Calculated properties

r2SCAN+SOC gives Cd substituting for Nb (12-fold site) in Nb5Te4 [I4/m] (1 in 15) a density of states within about 0.4 eV of the Fermi level of 0.650 states/eV per atom.
r2SCAN meta-GGA predicts that the (100) surface plane of tetragonal CuGe2MnSr [I-4m2, no. 119] (6.3 Å thin film) has a work function of 3.61 eV.
TM predicts that a free-standing 2D crystal of Co2PdSe12Ta4 has a largest spin moment on one atom of 0.049 μB.
WC predicts that the (10-10) surface plane of hexagonal Mg6Sr2Zn3 [P-62m, no. 189] (7.4 Å thin film) (remark: doubtful: it includes the strain energy of another functional's geometry) has a surface energy of 0.90 J/m².